## Zr₃Al₃C₅ (space group P6₃/mmc, hexagonal), r2SCAN-relaxed structure
r²SCAN + Boltzmann transport with a constant mean free path results
remark: this method missed its lab check; so anisotropic that a polycrystal's value can lie far from the mean; numerically unsure, as it hardly conducts in one direction
Hall carrier concentration nH at 295 K (from the magnitude of the mean RH): 1.19 ×10²² cm⁻³

## hydrogenated amorphous carbon (a-C:H) with 36% H (modelled as C96H54), one Xe atom, at one cell's lowest site, centred 2.79 Å from the nearest atom of the undisturbed glass, closest contact Xe to H 2.85 Å
rev-vdW-DF2 on r²SCAN+rVV10 geometries results
remark: not checked against measurements; the glass is a bond-switching model
gas insertion energy E_ins (w.r.t. the free gas, negative for binding): -0.32 eV

## cation–anion codoped Pca2₁ Hf₀.₅Zr₀.₅O₂ (Ta on 6.25% of cation sites, N on 3.12% of anion sites), zero stress, one Hf₁₅Zr₁₅Ta₂O₆₂N₂ SQS supercell, coherent switching path through the t-phase
r²SCAN+rVV10 results
volume per cation site (TS): 33.53 Å3
calculated Eg (at the transition state): 4.18 eV

## bare, unpassivated amorphous InGaZnO₄, Zn atom (bonded to 2 C, and to O and Zn of the surface) of intact adsorbed ZnMe2, adsorbed at a surface density of 0.86 × 10¹⁴ per cm²
PBEsol ΔSCF on r²SCAN+rVV10 geometries results
remark: not checked against measurements; one small patch, and a learned potential made the glass; at best metastable, as a reacted form is lower
core-level Zn 2p3/2 binding-energy shift (relative to Zn bonded to 2 C in gaseous ZnMe2): -0.74 eV

## ZnTe (space group F-43m), slip by 1/2[1-10] on (111), in the glide set
LDA on r²SCAN geometries results
remark: not checked against measurements
unstable stacking fault energy γ_usf with in-plane relaxation also allowed: 720 mJ/m²

## SiHF₂/Ir(111)
rev-vdW-DF2 results
d_min(Si–Ir), adsorbate Si to surface Ir: 2.35 angstrom
longest F–Si bond in the adsorbed species: 1.62 angstrom
d(Si–H) in the adsorbate: 1.49 angstrom

## N_O in a-In₂O₃, EF = EC, relative to ½N₂ and ½O₂, O site with In neighbors at 2.17, 2.18, 2.29 and 2.37 Å in the pristine host
DD-PBE0 results
remark: a learned potential made the glass; not checked against measurements, and a related check on crystals missed; one site in one model
defect formation energy, q = +1: 4.69 eV
defect formation energy, q = -1: 4.54 eV

## ZrB₂ (space group P6/mmm, hexagonal), AlB₂-type, (112̄0)[0001] shear, other stress components relaxed
r2SCAN results
bond distance r_Zr–B (bond with the largest elongation, shear strain 17.5%): 2.780 angstrom
bond distance r_Zr–B (bond with the largest elongation, shear strain 21%): 2.834 angstrom